Computed values

With DFT-r2SCAN, we obtain for CuAl6(PO4)4(OH)8·4H2O [P-1] a shortest H–O distance of 0.97 Å, a shortest P–O distance of 1.52 Å, a shortest Al–O distance of 1.81 Å and a shortest Cu–O distance of 1.90 Å.

Calculations on Cu3CoO6 [Cmmm, no. 65] with r²SCAN+U yield a shortest Cu–O distance of 1.80 Å and a shortest Co–O distance of 1.96 Å.

With r²SCAN+U, we obtain for Ag2CuNiF6 [P2_1/c, no. 14] a shortest Cu–F distance of 1.91 Å, a shortest Ni–F distance of 1.98 Å and a shortest Ag–F distance of 2.43 Å.

With DFT-r2SCAN, we obtain for Co2RhIr9 [P4/mmm, no. 123] a shortest Co–Ir distance of 2.67 Å, a distance between nearest iridium atoms of 2.68 Å and a shortest Rh–Ir distance of 2.69 Å.

With r²SCAN+U+rVV10, we obtain for LiTl2MnBr6 [P2_1/c, no. 14] a shortest Mn–Br distance of 2.51 Å, a shortest Li–Br distance of 2.53 Å and a shortest Tl–Br distance of 3.30 Å.

Calculations on TaCoP2 [Pnma] with DFT-r2SCAN yield a shortest Co–P distance of 2.21 Å and a shortest Ta–P distance of 2.51 Å.

Calculations on C11H11ClN2O2S [P-1, no. 2] with r²SCAN+rVV10 yield a shortest H–N distance of 1.01 Å, a shortest C–H distance of 1.08 Å, a shortest C–N distance of 1.32 Å, a shortest C–O distance of 1.35 Å, a distance between nearest carbon atoms of 1.36 Å and a shortest C–S distance of 1.72 Å.

Calculations on BaLaCuTeSe2 [Cmcm, no. 63] with r²SCAN+rVV10 yield a shortest Cu–Se distance of 2.47 Å, a shortest Cu–Te distance of 2.67 Å, a shortest La–Se distance of 3.01 Å and a shortest Ba–Se distance of 3.29 Å.

Calculations on yttrium sulfate [Pbcn, no. 60] with DFT-r2SCAN yield a shortest S–O distance of 1.47 Å and a shortest Y–O distance of 2.22 Å.

Calculations on CeInOSe2 [P4/nmm, no. 129] with DFT-r2SCAN yield a shortest Ce–O distance of 2.35 Å and a shortest In–Se distance of 2.62 Å.

With r²SCAN+rVV10, we obtain for K4SnGeSe6 [P1] a shortest Ge–Se distance of 2.30 Å, a shortest Sn–Se distance of 2.47 Å and a shortest K–Se distance of 3.25 Å.

With DFT-r2SCAN, we obtain for CuPtWO6 [Pc] a shortest W–O distance of 1.86 Å, a shortest Cu–O distance of 1.93 Å and a shortest Pt–O distance of 1.95 Å.

With DFT-r2SCAN, we obtain for SrRh4Sn6 [I-42m, no. 121] a shortest Rh–Sn distance of 2.59 Å and a shortest Sr–Rh distance of 3.30 Å.

With DFT-r2SCAN, we obtain for Mg14CrBi [Amm2, no. 38] a distance between nearest magnesium atoms of 3.10 Å, a shortest Mg–Cr distance of 3.12 Å and a shortest Mg–Bi distance of 3.15 Å.

With r²SCAN+rVV10, we obtain for C9H14O3 [P-1, no. 2] a shortest H–O distance of 0.98 Å, a shortest C–H distance of 1.09 Å, a shortest C–O distance of 1.23 Å and a distance between nearest carbon atoms of 1.35 Å.

Calculations on Ba2EuTaO6 [R-3] with DFT-r2SCAN yield a shortest Ta–O distance of 2.00 Å, a shortest Eu–O distance of 2.30 Å and a shortest Ba–O distance of 2.77 Å.